## monoclinic In3Al2As2Sb3 [Cm], Cd incorporated on the Al sublattice (site 2 of 2), 1 in 6
PBEsol results
ΔE_sub: 0.2 eV